Compound  Space group  System  Theory  Highest power factor over relaxation time (with a coefficient of at least 100 microvolt per K, 600 K) [×10¹⁰ W/(m K² s)]  Highest power factor over relaxation time (with a coefficient of at least 100 microvolt per K, 900 K) [×10¹⁰ W/(m K² s)]
Mg3ZnS4  P-43m  electrons  r2SCAN with spin–orbit coupling  5.7  12